intermetallic NbRh, (001)-cut slab, about 11 Å thick, with Ta for the outermost Nb by HISS -> density of states within about 0.2 eV of the Fermi level 0.488 states/eV per atom
intermetallic MgYPt$_4$Al$_2$(11-20) slab (space group R-3m, No. 166), 8.6 Å film by hybrid DFT (HSE06) -> density of states within about 0.2 eV of the Fermi level 0.336 states/eV per atom
La2RhPtP2 (space group P-6m2) by GAM -> density of states within about 0.2 eV of the Fermi level 0.302 states/eV per atom
intermetallic ScHfSn, (100)-cut slab, about 8 Å thick ({110} on the underlying tetragonal axes), with Lu for the outermost Sc by HSE12 -> density of states within about 0.2 eV of the Fermi level 0.662 states/eV per atom
intermetallic CaIrGaSn(010) slab (space group Cmc2$_1$, No. 36), 10.5 Å film by HSEsol+SOC (remark: doubtful) -> density of states within about 0.2 eV of the Fermi level 0.405 states/eV per atom
intermetallic Hf$_3$RhCo$_2$Al$_3$ (space group P-62m, No. 189) by DFT (r2SCAN) -> density of states within about 0.2 eV of the Fermi level 0.602 states/eV per atom
intermetallic ScAg$_8$(110) slab (space group I4/mmm, No. 139), 6.1 Å film by r²SCAN+SOC -> density of states within about 0.2 eV of the Fermi level 0.427 states/eV per atom
intermetallic TiTaMoRh(110) slab (space group F-43m, No. 216), 11.1 Å film by HSEsol+SOC -> density of states within about 0.2 eV of the Fermi level 0.485 states/eV per atom